r2SCAN meta-GGA gives an O atom (bonded to 3 In; 3.37 Å from the defect) at an O vacancy (charge 0; the missing O was bonded to 4 In; nearest metals In at 1.9 Å, In at 2.2 Å, In at 2.3 Å, In at 2.7 Å and In at 3.9 Å) in amorphous oxide with a metal composition of In:Ga:Zn = 4:1:1 (remark: such values missed their lab check; a learned potential made the glass) a ¹⁷O quadrupolar coupling constant C_Q of 4.41 MHz and a ηQ of 0.83.
r2SCAN meta-GGA predicts that an O atom (bonded to 2 In and 2 Zn; 3.29 Å from the defect) at an O vacancy holding two H (charge +2; as one H on metal and a hydroxyl; the missing O was bonded to 1 In and 3 Zn; nearest metals Zn at 1.9 Å, Zn at 2.0 Å, In at 2.2 Å, Zn at 2.2 Å and Zn at 2.8 Å) in amorphous In-Zn oxide (In:Zn = 1:2) (remark: such values missed their lab check; a learned potential made the glass) has a ¹⁷O quadrupolar coupling constant C_Q of 3.05 MHz and a ηQ of 0.29.
HSE06 on r²SCAN geometries gives an O atom (bonded to 1 In and 2 Ga; 2.72 Å from the defect) at an O vacancy (charge +2; the missing O was bonded to 3 In and 1 Ga; nearest metals Ga at 2.3 Å, In at 2.3 Å, In at 2.4 Å, In at 2.7 Å and Ga at 2.9 Å) in amorphous indium-gallium oxide (1:2 In:Ga) (remark: such values missed their lab check; a learned potential made the glass) a ¹⁷O quadrupolar coupling constant C_Q of 5.17 MHz.
r2SCAN meta-GGA gives an O atom (bonded to 2 In and 2 Ga at 1.88 to 2.39 Å) in amorphous oxide with a metal composition of In:Ga:Zn = 3:2:1 (undefected host, quenched structure no. 4) (remark: such values missed their lab check; a learned potential made the glass) a ¹⁷O quadrupolar coupling constant C_Q of -2.38 MHz and a ηQ of 0.60.
LAK on r²SCAN geometries predicts that an O atom (bonded to 2 Ga and 1 Zn; 3.20 Å from the defect) at interstitial H (charge +1; as a hydroxyl; nearest metals Ga at 2.3 Å, Zn at 2.4 Å, Ga at 2.4 Å, Ga at 2.6 Å and Zn at 2.7 Å) in amorphous Ga-Zn oxide (Ga:Zn = 1:2) (remark: such values missed their lab check; a learned potential made the glass) has a ¹⁷O quadrupolar coupling constant C_Q of 4.97 MHz.
r2SCAN meta-GGA gives an O atom (bonded to 2 In and 1 Zn; 2.95 Å from the defect) at an O vacancy (charge +2; the missing O was bonded to 1 In and 3 Zn; nearest metals Zn at 2.2 Å, In at 2.2 Å, Zn at 2.3 Å, Zn at 2.3 Å and In at 2.8 Å) in amorphous In-Ga-Zn oxide (In:Ga:Zn = 5:1:3) (remark: such values missed their lab check; a learned potential made the glass) a ¹⁷O quadrupolar coupling constant C_Q of 4.48 MHz and a ηQ of 0.21.
LAK on r²SCAN geometries predicts that an O atom (bonded to 1 In and 4 Zn; 3.12 Å from the defect) at an O vacancy with one H 3.8 Å away (charge -1; as H on metal; the missing O was bonded to 1 In, 1 Ga and 2 Zn; the metals nearest to the vacant site are Zn at 1.6 Å, In at 1.6 Å, Zn at 2.1 Å, Zn at 2.4 Å and Ga at 2.9 Å) in amorphous oxide with a metal composition of In:Ga:Zn = 1:1:4 (remark: such values missed their lab check; a learned potential made the glass; it may ionize in a larger cell; metals trap two of the electrons, and in HSE06 such forms are almost never as stable as charge +1) has a ¹⁷O quadrupolar coupling constant C_Q of -2.38 MHz.
r2SCAN meta-GGA gives an O atom (bonded to 3 Ga; 3.99 Å from the defect) at an O vacancy (charge +2; the missing O was bonded to 3 Ga; nearest metals Ga at 2.4 Å, Ga at 2.5 Å, Ga at 2.7 Å, Ga at 3.1 Å and Ga at 3.7 Å) in Ga2O3 (amorphous) (remark: such values missed their lab check; a learned potential made the glass; includes a lasting rearrangement of the glass) a ¹⁷O quadrupolar coupling constant C_Q of 5.05 MHz and a ηQ of 0.43.
r2SCAN meta-GGA predicts that an O atom (bonded to 4 In at 2.15 to 2.37 Å) in amorphous In-Zn oxide (In:Zn = 2:1) (defect-free, quenched sample 4) (remark: such values missed their lab check; a learned potential made the glass) has a ¹⁷O quadrupolar coupling constant C_Q of 3.71 MHz and a ηQ of 0.47.
r2SCAN meta-GGA gives an O atom (bonded to 2 In and 2 Ga at 1.91 to 2.43 Å) in amorphous indium-gallium oxide (1:5 In:Ga) (undefected host, quenched structure no. 8) (remark: such values missed their lab check; a learned potential made the glass) a ¹⁷O quadrupolar coupling constant C_Q of -3.05 MHz and a ηQ of 0.74.
r2SCAN meta-GGA gives an O atom (bonded to 1 Ga and 2 Zn; 3.52 Å from the defect) at an O vacancy with one H 3.0 Å away (charge -1; as H on metal; the missing O was bonded to 2 Ga and 2 Zn; the metals nearest to the vacant site are Ga at 1.1 Å, Ga at 1.7 Å, Zn at 2.5 Å, Ga at 3.2 Å and Zn at 3.4 Å) in amorphous gallium-zinc oxide (2:1 Ga:Zn) (remark: such values missed their lab check; a learned potential made the glass; metals trap two of the electrons; includes a lasting rearrangement of the glass; the sign means little, as η is near 1) a ¹⁷O quadrupolar coupling constant C_Q of -2.90 MHz and a ηQ of 0.99.
r2SCAN meta-GGA gives an O atom (neighbours Zn at 1.90 Å (which has 4 O), In at 2.09 Å (3 O), In at 2.19 Å (6 O); 3.41 Å from the defect) at an O vacancy with one H 3.6 Å away (charge -1; as H on metal; the missing O was bonded to 3 In; the metals nearest to the vacant site are Ga at 1.7 Å, In at 1.7 Å, In at 2.3 Å, In at 3.1 Å and In at 3.1 Å) in amorphous oxide with a metal composition of In:Ga:Zn = 3:1:1 (remark: such values missed their lab check; a learned potential made the glass; it may ionize in a larger cell; metals trap two of the electrons, and in HSE06 such forms are almost never as stable as charge +1) a ¹⁷O quadrupolar coupling constant C_Q of 5.08 MHz and a ηQ of 0.66.
r2SCAN meta-GGA predicts that an O atom (bonded to 2 Ga and 2 Zn; 3.54 Å from the defect) at an O vacancy with one H 3.0 Å away (charge -1; as H on metal; the missing O was bonded to 1 In, 1 Ga and 1 Zn; the metals nearest to the vacant site are Zn at 1.6 Å, In at 2.0 Å, Ga at 2.5 Å, Zn at 3.1 Å and Zn at 3.5 Å) in InGaZnO4 quenched into the amorphous state at 270 K ps⁻¹ (remark: such values missed their lab check; a learned potential made the glass; it may ionize in a larger cell; metals trap two of the electrons, and in HSE06 such forms are almost never as stable as charge +1; includes a lasting rearrangement of the glass) has a ¹⁷O quadrupolar coupling constant C_Q of -2.47 MHz and a ηQ of 0.86.
r2SCAN meta-GGA predicts that an O atom (bonded to 1 In, 2 Ga and 1 Zn at 1.86 to 2.33 Å) in amorphous In-Ga-Zn oxide (In:Ga:Zn = 1:1:2) (defect-free, quenched sample 7) (remark: such values missed their lab check; a learned potential made the glass) has a ¹⁷O quadrupolar coupling constant C_Q of 3.14 MHz and a ηQ of 0.64.
LAK on r²SCAN geometries predicts that an O atom (bonded to 2 In and 2 Ga; 3.54 Å from the defect) at interstitial H (charge -1; as H on metal; nearest metals In at 1.8 Å, In at 2.0 Å, In at 2.1 Å, Ga at 3.2 Å and In at 3.5 Å) in amorphous In-Ga oxide (In:Ga = 2:1) (remark: such values missed their lab check; a learned potential made the glass; usually not the lowest form at this charge) has a ¹⁷O quadrupolar coupling constant C_Q of 3.07 MHz.
r2SCAN meta-GGA gives an O atom (bonded to 3 Ga; 3.71 Å from the defect) at interstitial H (charge -1; as H on metal; nearest metals In at 1.9 Å, In at 2.0 Å, Ga at 3.0 Å, Ga at 3.2 Å and In at 3.4 Å) in amorphous oxide with a metal composition of In:Ga:Zn = 2:3:1 (remark: such values missed their lab check; a learned potential made the glass; the structure isn't a minimum in HSE06; usually not the lowest form at this charge) a ¹⁷O quadrupolar coupling constant C_Q of 6.25 MHz and a ηQ of 0.39.
r2SCAN meta-GGA gives an O atom (neighbours Ga at 1.84 Å (which has 4 O), Ga at 1.88 Å (3 O), In at 2.17 Å (6 O); 2.49 Å from the defect) at an O vacancy (charge 0; the missing O was bonded to 1 In and 2 Ga; nearest metals Ga at 1.5 Å, In at 1.6 Å, Ga at 2.6 Å, Ga at 3.3 Å and In at 3.4 Å) in amorphous indium-gallium oxide (1:1 In:Ga) (remark: such values missed their lab check; a learned potential made the glass) a ¹⁷O quadrupolar coupling constant C_Q of 6.07 MHz and a ηQ of 0.14.
LAK on r²SCAN geometries gives an O atom (bonded to 2 In and 1 Zn; 2.67 Å from the defect) at an O vacancy holding one H (charge +1; as H on metal; the missing O was bonded to 3 In; nearest metals In at 2.1 Å, In at 2.2 Å, In at 2.6 Å, Ga at 2.7 Å and Ga at 3.2 Å) in amorphous oxide with a metal composition of In:Ga:Zn = 2:1:3 (remark: such values missed their lab check; a learned potential made the glass) a ¹⁷O quadrupolar coupling constant C_Q of 4.84 MHz.
HSE06 on r²SCAN geometries gives an O atom (bonded to 2 Ga at 1.76 to 1.81 Å) in amorphous In-Ga-Zn oxide (In:Ga:Zn = 1:4:1) (defect-free, quenched sample 7) (remark: such values missed their lab check; a learned potential made the glass) a ¹⁷O quadrupolar coupling constant C_Q of 4.75 MHz.
r2SCAN meta-GGA predicts that an O atom (bonded to 2 In, 1 Ga and 1 Zn at 2.06 to 2.17 Å) in amorphous oxide with a metal composition of In:Ga:Zn = 2:1:2 (undefected host, quenched structure no. 7) (remark: such values missed their lab check; a learned potential made the glass) has a ¹⁷O quadrupolar coupling constant C_Q of -3.02 MHz and a ηQ of 0.32.
HSE06 on r²SCAN geometries gives an O atom (of a hydroxyl; neighbours Ga at 2.00 Å (which has 5 O), Zn at 2.10 Å (4 O), Zn at 2.15 Å (3 O); H at 0.987 Å; 0.99 Å from the defect) at interstitial H (charge -1; as a hydroxyl; nearest metals Zn at 2.6 Å, Zn at 2.6 Å, Zn at 2.6 Å, Ga at 2.6 Å and Zn at 2.8 Å) in amorphous oxide with a metal composition of In:Ga:Zn = 1:3:6 (remark: such values missed their lab check; a learned potential made the glass; it may ionize in a larger cell; metals trap two of the electrons, and in HSE06 such forms are almost never as stable as charge +1; includes a lasting rearrangement of the glass) a ¹⁷O quadrupolar coupling constant C_Q of -5.57 MHz and a ηQ of 0.72.
r2SCAN meta-GGA predicts that an O atom (bonded to 3 In and 1 Zn at 2.12 to 2.20 Å) in amorphous In-Ga-Zn oxide (In:Ga:Zn = 5:1:6) (defect-free, quenched sample 6) (remark: such values missed their lab check; a learned potential made the glass) has a ¹⁷O quadrupolar coupling constant C_Q of -2.54 MHz and a ηQ of 0.67.
r2SCAN meta-GGA gives an O atom (bonded to 4 Zn at 1.98 to 2.04 Å) in amorphous gallium-zinc oxide (1:5 Ga:Zn) (undefected host, quenched structure no. 4) (remark: such values missed their lab check; a learned potential made the glass) a ¹⁷O quadrupolar coupling constant C_Q of -1.52 MHz and a ηQ of 0.68.
r2SCAN meta-GGA predicts that an O atom (bonded to 3 In; 3.95 Å from the defect) at interstitial H (charge -1; as H on metal; nearest metals In at 1.9 Å, In at 2.0 Å, In at 2.8 Å, In at 3.0 Å and In at 3.3 Å) in In2O3 (amorphous) (remark: such values missed their lab check; a learned potential made the glass; usually not the lowest form at this charge) has a ¹⁷O quadrupolar coupling constant C_Q of 4.45 MHz and a ηQ of 0.78.